Computed values

Calculations on gaseous Pt(MeCp) (name: (methylcyclopentadienyl)platinum) with CCSD(T)//ωB97X-D3(BJ) (remark: not checked against measurements) yield a vertical ionization energy of 7.10 eV, a vertical electron affinity of 1.36 eV and an adiabatic EA (anion rearranges during geometry optimization) of 1.65 eV.